First-principles data

* rhombohedral Co$_2$AgGe$_4$ in R$\bar{3}$m: GGA-PBEsol stiffness matrix element C33 234.0 GPa, stiffness matrix element C44 43.72 GPa, Hill-averaged Poisson ratio 0.330, polycrystalline longitudinal elastic wave velocity v$_l$ 4.753 km/s, speed of sound (shear waves, polycrystal) 2.396 km/s, θ$_D$ from elastic constants 322.0 K